1. AlN, iron interstitial defect, charge +3, 1 unpaired electron: HSE distance from Fe to N (the 3 nearest N) 2.00 Å, stretching force constant between Fe and N (the 3 nearest N) 6.6 eV/Å², distance from Fe to N (the 4th to 6th nearest N) 2.15 Å, stretching force constant between Fe and N (the 4th to 6th nearest N) 1.3 eV/Å², distance from Fe to Al (the 3 nearest Al) 2.22 Å, stretching force constant between Fe and Al (the 3 nearest Al) 11.7 eV/Å²